DFT results

[DFT (PBEsol)] orthorhombic PdIr [Fddd, No. 70]: density of states within about 0.4 eV of the Fermi level = 1.135 states/eV per atom, shear modulus (Hill average) = 132.9 GPa, Young's modulus (Hill average) = 347.1 GPa, Poisson's ratio (Hill average) = 0.306, longitudinal speed of sound in a polycrystal = 5.213 km/s, transverse speed of sound in a polycrystal = 2.756 km/s
[r2SCAN-L] tetragonal Cu5PdBaP2 [P4/mmm, No. 123], Se_P center, 1 in 8: density of states within about 0.4 eV of the Fermi level = 0.368 states/eV per atom
[r2SCAN-L] triclinic Na2Te2AsPO10 [P1, No. 1]: onset of strong absorption (10 per μm) = 4.096 eV, reflectance at 589 nm = 11.23 %, refractive index at 589 nm = 2.008, extinction coefficient at 589 nm = 0.000, refractive index at 193 nm = 1.810, extinction coefficient at 193 nm = 1.090
[vdW-DF2] K2LiAlH6 [Fm-3m], neutral K vacancy, 40-atom cell, from the pure elements: formation energy = 3.5 eV